Simulation summary

Task: estimate the r²SCAN result for Sn<sub>3</sub>InLiK<sub>2</sub>Cs<sub>2</sub> (No. 9).
Answer: net magnetization 0.00 μB per atom

Task: estimate the r²SCAN result for TiSc<sub>3</sub>N<sub>4</sub> (No. 65).
Answer: net magnetization 0.00 μB per atom

Q: What does r2SCAN+rVV10 give for RhZrSbSe5 (P63mc) (remark: the magnetic order is undecided)?
A: The net magnetization is 0.02 μB per atom.

Task: estimate the r²SCAN result for Y<sub>5</sub>Sb<sub>3</sub>O<sub>14</sub> (No. 6).
Answer: net magnetization 0.00 μB per atom

Q: What does r2SCAN+rVV10 give for Bi<sub>2</sub>Hg<sub>3</sub>P<sub>4</sub> (No. 1)?
A: The net magnetization is 0.00 μB per atom.

Q: What does r2SCAN+U give for Ca2Cu3Mn3Tc8O24 (Pm-3) (remark: the magnetic order is undecided)?
A: The net magnetization is 0.15 μB per atom.

Q: What does r²SCAN give for SnCuV<sub>2</sub> (No. 129)?
A: The net magnetization is 0.00 μB per atom.

Q: What does r²SCAN give for tetragonal Mo5Si3 (I4/mcm)?
A: The net magnetization is 0.00 μB per atom.